First-principles data

1. MoFe2Ge3 [Pmc21]: r2SCAN meta-GGA magnetic moment 0.72 μB per atom
2. CrCo2Rh [I-4m2]: r2SCAN meta-GGA magnetic moment 0.25 μB per atom
3. Ba2AgCo3F12 [C2/m]: r2SCAN+U magnetic moment 0.11 μB per atom
4. CdMnPa2O8 [C2]: r2SCAN meta-GGA magnetic moment 0.00 μB per atom
5. LiCuSbO4 [Imma]: r2SCAN+U magnetic moment 0.14 μB per atom
6. Li2CeAmMo4O16 [P-4]: r2SCAN+U magnetic moment 0.29 μB per atom
7. C5H10CuO6 [P21]: r2SCAN+rVV10 magnetic moment 0.05 μB per atom
8. LiHgNpCl6 [P312]: r2SCAN+rVV10 magnetic moment 0.00 μB per atom
9. K2Cu2PaS4 [C2/m]: r2SCAN meta-GGA magnetic moment 0.00 μB per atom
10. CuFe3(PO4)4 [Pm]: r2SCAN+U magnetic moment 0.12 μB per atom
11. LaMn2Al10 [Cmcm]: r2SCAN meta-GGA magnetic moment 0.00 μB per atom
12. NaBa2Ni3O6 [C2/m]: r2SCAN+U magnetic moment 0.08 μB per atom
13. AmPd2 [Fd-3m]: r2SCAN meta-GGA magnetic moment 2.34 μB per atom
14. Sr3CoNbO7 [Cm]: r2SCAN+U magnetic moment 0.00 μB per atom
15. Tl4PaNp3O12 [R-3]: r2SCAN+U magnetic moment 0.30 μB per atom
16. Ti6In2Si [P-62m]: r2SCAN meta-GGA magnetic moment 0.00 μB per atom
17. LaPuH2I4 [P-6m2]: r2SCAN+rVV10 magnetic moment 0.62 μB per atom
18. Y2Fe2C3 [C2/m]: r2SCAN meta-GGA magnetic moment 0.00 μB per atom
19. MgNbCo2 [Fm-3m]: r2SCAN meta-GGA magnetic moment 0.00 μB per atom
20. Li2Ni3RhO8 [C2/m]: r2SCAN+U magnetic moment 0.00 μB per atom
21. WNi14Cu [P4/mmm]: r2SCAN meta-GGA magnetic moment 0.45 μB per atom
22. K2TcBr4Cl2 [C2/m]: r2SCAN+rVV10 magnetic moment 0.00 μB per atom
23. Sr3YNi2O8 [Amm2]: r2SCAN+U magnetic moment 0.07 μB per atom
24. Y3AlSi2 [Pnma]: r2SCAN meta-GGA magnetic moment 0.08 μB per atom
25. CsPuSbO6 [Imma]: r2SCAN meta-GGA magnetic moment 0.00 μB per atom
26. ZrCoRhZn [F-43m]: r2SCAN meta-GGA magnetic moment 0.00 μB per atom
27. AgCu3F6 [C2/m]: r2SCAN+U magnetic moment 0.00 μB per atom
28. Fe8SiO12 [P21/m]: r2SCAN+U magnetic moment 0.00 μB per atom
29. FePt2O6 [P-31m]: r2SCAN meta-GGA magnetic moment 0.11 μB per atom
30. Ta2Cr3B4 [P21/c]: r2SCAN meta-GGA magnetic moment 0.00 μB per atom
31. VCl3 [P-1]: r2SCAN+U+rVV10 magnetic moment 0.00 μB per atom
32. Li2MnGeCl6 [R3]: r2SCAN+U magnetic moment 0.00 μB per atom